First-principles data

Calculations on Ge in hcp Ru at the symmetric tilt grain boundary with boundary plane (11-21) and rotation axis [1-100] (substituting for Ru 1.9 Å from the boundary plane, one solute atom per 0.84 nm²) with DFT-r2SCAN (remark: this method missed its lab check) yield a segregation energy from a substitutional site in bulk Ru (negative if bound) of -0.38 eV.